Relaxed structures from a DFT study of interstitial B at the (211) twin boundary in C11b MoSi2

They can include metastable forms and reference structures, such as a clean host or a free molecule. Learned potentials proposed many of the starting structures, and made any amorphous part.

A periodic cell (BMo54Si108), relaxed in r2SCAN with the first 27 atoms held:
163
Lattice="9.3072 3.9741 0 -2.8638 7.9482 0 0 0 25.7905" pbc="T T T"
Si 2.416 1.408 0
Mo 4.375 2.888 0
Si -0.39 4.099 0
Si 6.769 4.099 0
Si 4.564 5.382 0
Mo -0.637 6.862 0
Mo 6.523 6.862 0
Si 1.757 8.073 0
Si 6.712 9.357 0
Si 1.405 5.664 1.226
Si 8.564 5.664 1.226
Si 3.553 9.638 1.226
Mo 1.447 3.079 1.564
Mo 3.594 7.053 1.564
Mo 5.742 11.027 1.564
Si 3.587 4.451 1.991
Si -1.425 8.425 1.991
Si 5.735 8.425 1.991
Si 3.587 4.451 23.8
Si -1.425 8.425 23.8
Si 5.735 8.425 23.8
Mo 1.447 3.079 24.226
Mo 3.594 7.053 24.226
Mo 5.742 11.027 24.226
Si 1.405 5.664 24.564
Si 8.564 5.664 24.564
Si 3.553 9.638 24.564
Si 3.616 1.92 2.434
Si -1.395 5.894 2.434
Si 5.764 5.894 2.433
Mo 5.721 3.322 2.94
Mo 0.709 7.297 2.941
Mo 7.869 7.296 2.94
Si 0.693 4.715 3.416
Si 7.853 4.713 3.415
Si 2.841 8.688 3.415
Si 0.726 2.187 3.837
Si 2.874 6.161 3.838
Si 5.022 10.133 3.835
Mo 2.868 3.582 4.328
Mo -2.145 7.556 4.324
Mo 5.015 7.556 4.325
Si 5.009 4.992 4.814
Si -0.002 8.966 4.816
Si 7.158 8.966 4.815
Si 5.024 2.454 5.239
Si 0.012 6.429 5.241
Si 7.172 6.429 5.235
Mo 0.007 3.85 5.741
Mo 7.166 3.846 5.741
Mo 2.154 7.824 5.743
Si 0.005 1.269 6.196
Si 2.151 5.244 6.199
Si 4.3 9.216 6.199
Si 2.154 2.713 6.663
Si 4.301 6.687 6.669
Si 6.451 10.659 6.663
Mo 4.307 4.11 7.142
Mo -0.718 8.081 7.136
Mo 6.447 8.079 7.135
Si -0.718 5.502 7.623
Si 6.454 5.5 7.59
Si 1.433 9.471 7.623
Si -0.708 2.963 8.05
Si 6.455 2.96 8.055
Si 1.442 6.937 8.054
Mo 1.44 4.376 8.549
Mo 8.586 4.371 8.552
Mo 3.595 8.339 8.551
Si 1.416 1.789 9.013
Si 3.58 5.773 9.026
Si 5.735 9.733 9.024
Si 3.584 3.229 9.436
Si -1.402 7.206 9.46
Si 5.767 7.206 9.46
Mo -1.413 4.633 9.922
Mo 0.735 8.612 9.922
Mo 5.739 4.617 9.97
Si 0.691 6.041 10.435
Si 7.858 6.036 10.431
Si 2.858 9.979 10.434
Si 0.679 3.519 10.869
Si 7.907 3.46 10.872
Si 2.865 7.477 10.893
Mo 0.684 0.884 11.311
Mo 2.83 4.878 11.331
Mo 5.024 8.828 11.312
Si 2.719 2.193 11.602
Si -2.099 6.247 11.674
Si 5.042 6.305 11.707
Si 5.179 3.788 12.234
Si -0.236 2.586 12.89
B 3.492 3.367 12.941
Mo 7.156 5.044 12.884
Mo -0.096 5.073 12.895
Si 1.845 6.585 12.899
Si -0.35 7.826 12.935
Mo 2.083 9.09 12.879
Si 4.187 10.449 12.947
Si 6.846 7.79 12.954
Si 4.999 6.185 14.103
Si -2.136 6.252 14.133
Si 2.711 2.232 14.26
Mo 0.665 0.885 14.481
Mo 2.771 4.88 14.483
Mo 5.01 8.795 14.484
Si 0.653 3.509 14.934
Si 7.848 3.487 14.944
Si 2.855 7.47 14.909
Si 2.814 10.004 15.324
Si 0.67 6.031 15.372
Si 7.819 6.03 15.356
Mo -1.435 4.626 15.857
Mo 5.734 4.628 15.878
Mo 0.708 8.592 15.865
Si 3.605 3.246 16.336
Si -1.424 7.201 16.341
Si 5.739 7.186 16.332
Si 1.403 1.787 16.786
Si 3.56 5.767 16.762
Si 5.71 9.725 16.763
Mo 8.581 4.363 17.243
Mo 3.569 8.344 17.239
Mo 1.416 4.369 17.254
Si 6.438 2.95 17.738
Si -0.727 2.956 17.744
Si 1.429 6.931 17.744
Si -0.733 5.494 18.17
Si 6.426 5.493 18.166
Si 1.415 9.47 18.163
Mo 4.284 4.102 18.659
Mo -0.728 8.077 18.661
Mo 6.434 8.075 18.66
Si 2.142 2.709 19.129
Si 4.289 6.682 19.12
Si 6.435 10.654 19.125
Si -0.009 1.265 19.595
Si 2.138 5.24 19.593
Si 4.287 9.213 19.589
Mo -0.006 3.844 20.054
Mo 7.155 3.844 20.052
Mo 2.144 7.819 20.051
Si 5.014 2.451 20.549
Si 7.16 6.424 20.55
Si 0.002 6.425 20.551
Si 5.001 4.99 20.972
Si -0.011 8.963 20.974
Si 7.148 8.963 20.973
Mo 2.86 3.579 21.468
Mo -2.151 7.553 21.468
Mo 5.008 7.553 21.467
Si 0.72 2.184 21.953
Si 2.868 6.159 21.952
Si 5.015 10.132 21.951
Si 0.688 4.713 22.375
Si 7.847 4.712 22.374
Si 2.836 8.687 22.374
Mo 5.716 3.321 22.852
Mo 0.705 7.295 22.852
Mo 7.864 7.295 22.853
Si 3.613 1.919 23.353
Si -1.399 5.893 23.353
Si 5.76 5.893 23.352

A slab (BMo54Si108), relaxed in r2SCAN with the first 27 atoms held:
163
Lattice="9.3072 3.9741 0 -2.8638 7.9482 0 0 0 37.88" pbc="T T F"
Si 3.594 4.459 16.245
Si -1.418 8.433 16.245
Si 5.742 8.433 16.245
Mo 1.453 3.088 16.674
Mo 3.601 7.062 16.674
Mo 5.749 11.036 16.674
Si 1.408 5.668 17.004
Si 8.568 5.668 17.004
Si 3.556 9.642 17.004
Si 2.414 1.414 18.241
Mo 4.373 2.893 18.238
Si -0.395 4.103 18.222
Si 6.764 4.103 18.222
Si 4.562 5.388 18.241
Mo -0.639 6.867 18.238
Mo 6.521 6.867 18.238
Si 1.752 8.077 18.222
Si 6.71 9.362 18.241
Si 1.387 5.667 19.472
Si 8.547 5.667 19.472
Si 3.535 9.641 19.472
Mo 1.431 3.083 19.799
Mo 3.579 7.056 19.799
Mo 5.727 11.031 19.799
Si 3.576 4.454 20.228
Si -1.435 8.428 20.228
Si 5.724 8.428 20.228
B 1.57 2.916 5.915
Si 3.182 2.133 6.502
Si 4.816 6.284 6.504
Si -2.296 6.385 6.511
Mo 0.767 0.988 6.933
Mo 2.817 4.689 6.91
Mo 4.985 8.8 6.961
Si 7.876 3.539 7.343
Si 0.459 3.62 7.287
Si 2.85 7.413 7.381
Si 0.738 5.988 7.832
Si 7.897 6.004 7.83
Si 2.946 9.971 7.832
Mo 5.761 4.636 8.3
Mo -1.459 4.673 8.347
Mo 0.772 8.576 8.329
Si 3.611 3.227 8.712
Si -1.393 7.218 8.674
Si 5.757 7.201 8.674
Si 1.427 1.809 9.194
Si 3.587 5.757 9.175
Si 5.711 9.766 9.198
Mo 1.439 4.366 9.703
Mo 8.603 4.38 9.71
Mo 3.59 8.328 9.706
Si -0.709 2.977 10.152
Si 6.459 2.972 10.154
Si 1.452 6.915 10.18
Si -0.713 5.517 10.595
Si 6.453 5.516 10.584
Si 1.447 9.478 10.595
Mo 4.317 4.109 11.088
Mo -0.697 8.093 11.089
Mo 6.453 8.088 11.098
Si 6.463 10.668 11.549
Si 2.17 2.715 11.552
Si 4.315 6.685 11.554
Si 0.013 1.284 12.021
Si 2.163 5.245 12.017
Si 4.31 9.226 12.022
Mo 0.013 3.856 12.498
Mo 7.172 3.855 12.498
Mo 2.164 7.824 12.503
Si 5.035 2.459 12.98
Si 0.022 6.432 12.984
Si 7.179 6.434 12.98
Si 5.019 4.999 13.401
Si 0.006 8.974 13.398
Si 7.164 8.976 13.398
Mo 2.88 3.588 13.911
Mo -2.133 7.565 13.91
Mo 5.026 7.563 13.911
Si 0.736 2.194 14.388
Si 2.883 6.166 14.389
Si 5.032 10.143 14.387
Si 0.702 4.723 14.807
Si 7.862 4.725 14.806
Si 2.85 8.697 14.808
Mo 5.729 3.332 15.302
Mo 0.717 7.306 15.302
Mo 7.877 7.306 15.302
Si 3.621 1.928 15.788
Si -1.391 5.903 15.787
Si 5.77 5.902 15.789
Si 3.603 1.924 20.686
Si -1.409 5.898 20.686
Si 5.75 5.898 20.686
Mo 5.708 3.325 21.182
Mo 0.696 7.299 21.182
Mo 7.856 7.299 21.182
Si 0.68 4.717 21.666
Si 7.839 4.717 21.666
Si 2.828 8.691 21.666
Si 0.713 2.186 22.085
Si 2.861 6.16 22.085
Si 5.009 10.134 22.085
Mo 2.853 3.582 22.563
Mo -2.158 7.556 22.563
Mo 5.001 7.556 22.563
Si 4.992 4.995 23.072
Si -0.019 8.969 23.072
Si 7.14 8.969 23.072
Si 5.01 2.454 23.489
Si -0.002 6.428 23.489
Si 7.158 6.428 23.489
Mo -0.009 3.849 23.987
Mo 7.151 3.849 23.987
Mo 2.139 7.823 23.987
Si -0.011 1.27 24.459
Si 2.136 5.245 24.459
Si 4.284 9.219 24.459
Si 2.135 2.707 24.927
Si 4.283 6.681 24.927
Si 6.431 10.655 24.927
Mo 4.281 4.105 25.375
Mo -0.731 8.079 25.375
Mo 6.429 8.079 25.375
Si -0.726 5.504 25.856
Si 6.434 5.504 25.856
Si 1.422 9.478 25.856
Si -0.725 2.96 26.327
Si 6.434 2.96 26.327
Si 1.423 6.934 26.327
Mo 1.424 4.36 26.794
Mo 8.583 4.36 26.795
Mo 3.572 8.334 26.794
Si 1.411 1.784 27.302
Si 3.559 5.758 27.301
Si 5.706 9.732 27.301
Si 3.563 3.218 27.734
Si -1.448 7.192 27.734
Si 5.711 7.192 27.734
Mo -1.453 4.618 28.161
Mo 5.706 4.618 28.161
Mo 0.695 8.592 28.161
Si 0.687 6.025 28.678
Si 7.847 6.025 28.678
Si 2.835 9.999 28.678
Si 0.721 3.473 29.203
Si 7.88 3.472 29.203
Si 2.869 7.446 29.203
Mo 0.697 0.914 29.584
Mo 2.845 4.888 29.584
Mo 4.993 8.862 29.584
Si 2.868 2.255 30.057
Si -2.143 6.229 30.057
Si 5.016 6.229 30.057
Si 4.952 3.744 30.501
Si -0.06 7.718 30.501
Si 7.099 7.718 30.501
Mo -0.049 5.078 30.897
Mo 7.111 5.078 30.897
Mo 2.099 9.052 30.897
Si -0.202 2.61 31.382
Si 1.946 6.584 31.382
Si 4.094 10.558 31.382
